Calculated properties

Within HSE06, substitutional Si on the As site (Si(As)) in zinc-blende InAs (F-43m) (q = -1) is found to have a Si–In distance to the 4 nearest In neighbors of 2.56 Å and a force constant k of the Si–In stretch (4 nearest In atoms) of 6.9 eV/Å².

ZrO2:Ge (Pca2₁, Ge on 6.25% of cation sites) ((111)-oriented film at 0% biaxial strain, single Zr30Ge2O64 special quasirandom structure) was studied in PBEsol (remark: not checked against measurements), where its computed energy gap (counting any defect levels) equals 3.68 eV.